A Cl-for-N substitution in c-boron nitride (1/16 substitution) was studied in SCAN, where its reflectance (589 nm) equals 19.67 %, its n at 589 nm equals 1.835, its Im(ñ) at 589 nm equals 1.049, its n at 193 nm equals 2.310 and its Im(ñ) at 193 nm equals 0.119.

Sr4SnS5 (strontium tin sulfide) (I4/m) was studied in DFT-r2SCAN (remark: doubtful), where its reflectance (589 nm) equals 30.90 %, its n at 589 nm equals 1.712 and its Im(ñ) at 589 nm equals 1.599.